Calculated properties

amorphous In-Ga-Zn oxide (In:Ga:Zn = 1:3:2), O atom (bonded to 2 Ga and 1 Zn; 3.76 Å from the defect) at interstitial H (charge -1; as a hydroxyl; nearest metals Ga at 2.4 Å, Ga at 2.7 Å, Ga at 2.7 Å, Zn at 2.7 Å and Zn at 2.7 Å)
functional: r2SCAN
remark: such values missed their lab check; a learned potential made the glass; metals trap two of the electrons, and in HSE06 such forms are almost never as stable as charge +1; includes a lasting rearrangement of the glass; the sign means little, as η is near 1
¹⁷O C_Q: -4.23 MHz
asymmetry parameter of the nuclear quadrupole interaction: 0.94